First-principles data

With r2SCAN, we obtain for tetragonal zircon VBiO4 (element: Li) a theoretical bandgap of the Li-filled structure of 0.69 eV.
With r2SCAN+U, we obtain for CoNi4O8 (C2/m, No. 12) a theoretical bandgap of the Li-filled structure of 0.30 eV.
With r2SCAN+U, we obtain for FeAsO4 (Cmcm, No. 63) (element: Li) a theoretical bandgap of the Li-filled structure of 2.15 eV.
With r2SCAN+U, we obtain for scheelite-type CrYO4 (element: Li) a theoretical bandgap of the Li-filled structure of 3.19 eV.
Calculations on SrCrTeO6 (P312) with r2SCAN yield a theoretical bandgap of the Li-filled structure of 2.70 eV.